DFT results

TaGe (#62)
functional: r2SCAN
average volume per atom: 16.6 Å3/atom

corkite (PbFe3PO14SH6)
functional: r2SCAN+U
E_form of the lowest-energy stoichiometric antisite pair: 3.81 eV

Ni2ZrY (#11)
functional: r2SCAN
compression modulus: 106 GPa

TiTa8W2 (C2/m)
functional: r2SCAN
remark: the magnetic order is undecided
net spin moment: 0.00 μB/atom

ZrB6 (#221)
functional: r2SCAN
maximum on-site magnetic moment: 0.89 Bohr magnetons
magnetization: 0.00 T
ferromagnetic stabilization energy relative to the lowest competing magnetic order: -104 meV per magnetic atom

CuTl7S8O24F8 (#8)
functional: HSE06
average volume per atom: 18.0 Å3/atom

Cu7Nb6(02-21) (#166)
functional: r2SCAN
surface energy σ: 2.23 J m-2

TiGeTe4 (#36)
functional: r2SCAN+D4
net spin moment: 0.00 μB/atom